DFT results

| crystal | symmetry | system | method | remark | EA [eV] |
|---|---|---|---|---|---|
| HfZr2S6 | P-31m, No. 162 | freestanding sheet, 2 layers | rev-vdW-DF2 | - | 5.49 |
| Cu2HfS3 | C2/m, No. 12 | (110) slab, 10.8 Å film | SOGGA | - | 4.44 |
| Al3AsSb2 | I-4m2, No. 119 | (100) slab, 10.6 Å film | HSE | - | 4.25 |
| orthorhombic lanthanum disulfide | - | (100) slab, 12.1 Å film | HSE | - | 3.34 |
| KCuTe | P63/mmc | (11-20) surface, 8.8 Å film | HSE12s | - | 2.19 |
| Cd4SSe2Te | I-42m | (100) surface, 12.2 Å film | GGA-PBEsol | doubtful: the cell's symmetry or starting geometry may have kept it from a lower structure | 4.47 |
| ordered Mg0.5Cd0.5I2 | P2/m, No. 10 | freestanding sheet, 2 layers | HSE06+D3 | - | 3.80 |
| YTlSSe | P6_3mc, No. 186 | (11-20) slab, 8.0 Å film | r²SCAN | - | 2.47 |
| In4GaP3As2 | Imm2, No. 44 | (100) slab, 8.3 Å film | HSE | - | 3.67 |
| PbS2 | Pa-3 | (001) surface, 10.3 Å film | HSE12 | - | 2.82 |
| BeGeN2 | I-42d, No. 122 | (110) slab, 7.4 Å film | OFR2 | - | 3.91 |
| MgAgCl3 | P-31m, No. 162 | (10-10) slab, 11.4 Å film | HSE | - | 3.72 |
| half-Heusler lithium magnesium nitride | - | (110) slab, 5.3 Å film | r²SCAN | - | 2.89 |
| BaSr3S4 | P4/mmm | (110) surface, 9.1 Å film | r²SCAN | - | 1.70 |
| Ca2ZrO4 | Pbam, No. 55 | (100) slab, 14.2 Å film | HSE | - | 2.90 |
| KCl2 | C2/m, No. 12 | (010) slab, 8.7 Å film | DFT-LDA | - | 4.03 |